Simulation summary

According to ωB97X-D3(BJ), gaseous SnMe3(NiPr2)⁺ (doublet, cation of: (diisopropylamido)trimethyltin) has a net Hirshfeld charge on the Sn atom of 0.60 e, a Hirshfeld charge per methyl ligand of -0.04 e, a Hirshfeld group charge of the N(i-Pr)₂ ligand of 0.51 e, a Hirshfeld N_α − N_β for the Sn atom of 0.02, a Hirshfeld N_α − N_β for each methyl ligand of 0 and a Hirshfeld α−β spin population on the diisopropylamido ligand of 0.96.